DFT results

Formula  Symmetry  Case  Functional  Remark  Valence band maximum below the vacuum level [eV]  observed
AlGeTe3  -  sheet  HSEsol  -  5.8  -
(010) PbSnSTe surface  No. 11  10.8 Å thick  DFT (PBEsol)  -  4.4  -
(100) ScAgSe2 surface  No. 19  6.0 Å thick  DFT (PBEsol)  -  5.2  -
(11-20) KLuO2 surface  No. 166  8.4 Å thick  hybrid DFT (HSE06)  -  4.3  -
(010) SrS2 surface  No. 15  11.2 Å thick  DFT (PBEsol)  -  4.2  -
Hf2Zr2SnS10  No. 12  ultrathin sheet, 1 ML  HSE06+D3(BJ)  -  7.2  -
(110) TlCl surface  No. 225  11.2 Å thick  DFT (r2SCAN)  -  5.5  -
HfSnS4  -  ultrathin sheet  DFT-LDA  -  6.9  -
KAg2PSe4  I-42m  (100) surface, 3.4 Å film  DFT (PBEsol)  -  5.3  -
(11-20) YGaN2 surface  No. 156  7.0 Å thick  rSCAN  -  3.9  -
(100) NaO2Cl surface  No. 15  8.7 Å thick  DFT (r2SCAN)  -  5.5  -
Bi2PoSe2  No. 160  ultrathin sheet, 1 ML  r²SCAN+D3(BJ)  doubtful  6.1  -
(11-20) Sc6ReO12 surface  No. 148  9.2 Å thick  hybrid DFT (HSE06)  -  3.7  -
(010) ZnSnAsSb surface  No. 9  8.6 Å thick  DFT (PBEsol)  -  4.7  -
(110) SrCaHgP2 surface  No. 36  12.3 Å thick  vdW-DF3-opt2  -  3.4  -
(010) MgCd3S2Te2 surface  No. 8  6.5 Å thick  DFT (PBEsol)  -  5.6  -
Na4InBr5  I4/m  (100) surface, 14.4 Å film  r²SCAN+rVV10  -  4.1  -
TiGeO4  -  (100) film, about 9 Å thick (on the ordered crystal's own axes), with Sn for the outermost Ti  DFT (PBEsol)  -  6.5  -
Rb2N3I  P4/mbm  (100) surface, 12.4 Å film  DFT (PBEsol)  -  5.4  -
(11-20) Sc6TeO12 surface  No. 148  9.2 Å thick  DFT (PBEsol)  -  5.3  -
Ga2TeS  -  V_S^0 center in a sheet, cell size N_atoms = 32  HISS  doubtful  5.8  -
WMoSe2Te2  No. 12  ultrathin sheet, 2-layer  TASK  -  4.1  -
(100) YInSe3 surface  No. 11  7.0 Å thick  hybrid DFT (HSE06)  -  6.2  -
SnS  No. 36  ultrathin sheet, 1 ML  DFT (r2SCAN)  -  4.9  SnS (Pnma): ionisation energy = 4.71 eV (single crystal, 300 K, XPS)
(0001) hexagonal K3Bi surface  No. 194  21.7 Å thick  MS1  -  2.4  -
(001) α-PbCl2 surface  -  19.9 Å thick  DFT-LDA  -  7.0  -
(100) Cd3SnSe4 surface  No. 121  15.6 Å thick  AM05  -  4.9  -
(100) Cu2O surface  No. 96  3.7 Å thick  hybrid DFT (HSE06)  doubtful: a label or description may not fit the structure that was computed  6.1  Cu2O (Pn-3m): ionisation energy = 5.15 eV (photoemission threshold)
BiSb3Se4Te2  No. 8  ultrathin sheet, 3-layer  r²SCAN+D3(BJ)  doubtful  5.4  -
(100) CsCaMnCl6 surface  No. 5  13.8 Å thick  DFT (r2SCAN)  -  7.0  -
(100) Si2CGe surface  No. 42  3.5 Å thick  DFT (PBEsol)  -  4.6  -
(110) CdZnTe2 surface  No. 26  11.5 Å thick  TASK  -  5.5  -